oxygen vacancy near the a-Hf₀.₅Zr₀.₅O₂/a-SiO₂ interface, 3.1 Å into the amorphous SiO2 from interface 1, at a site bonded to 2 Si | r2SCAN meta-GGA (remark: one site in one model; not converged with the cell's size; the same calculation in HSE06 missed its lab check) | (+2/0) charge transition level above the a-Hf₀.₅Zr₀.₅O₂ VBM: 2.05 eV